With r²SCAN+rVV10, we obtain for Ag2PdI6 (space group #12) an E_form of -0.14 eV per atom.
Calculations on Ca4Bi2Te3Br2 (space group P-3m1) with optB86b-vdW yield an E_form of -1.47 eV per atom.
With r2SCAN, we obtain for BiTaO2F4 (space group #119) an E_form of -2.83 eV per atom.
With r²SCAN+rVV10, we obtain for Bi3O2SI3 (space group #99) an E_form of -0.83 eV per atom.
With PBEsol, we obtain for ScTiTc2 (space group #225) an E_form of -0.23 eV per atom.
Calculations on Rb2AuTl (space group #139) (without spin polarization) with r2SCAN yield an E_form of 0.01 eV per atom.
Calculations on ZrBrClF (space group #11) with rev-vdW-DF2 yield an E_form of -2.21 eV per atom.
With r2SCAN, we obtain for NaCuCO3 (space group #11) an E_form of -1.43 eV per atom.
Calculations on LiGaSe2 (space group I-42d) with r2SCAN yield an E_form of -1.06 eV per atom.
Calculations on Y2WRuB4 (space group #31) with PBE yield an E_form of -0.51 eV per atom.
Calculations on KCu2VS4 (space group #40) with r2SCAN yield an E_form of -0.97 eV per atom.
Calculations on LiPdH2 (space group #166) with r2SCAN yield an E_form of -0.28 eV per atom.
Calculations on K2MgBr2Cl2 (space group I4/mmm) with r²SCAN+rVV10 yield an E_form of -2.10 eV per atom.
Calculations on Cu2ZnS3 (space group #194) with r2SCAN yield an E_form of -0.33 eV per atom.
With r²SCAN+rVV10, we obtain for NaGaSi2N4 (space group #7) an E_form of -1.04 eV per atom.
With r²SCAN+rVV10, we obtain for PrPdIn (space group #189) an E_form of -0.86 eV per atom.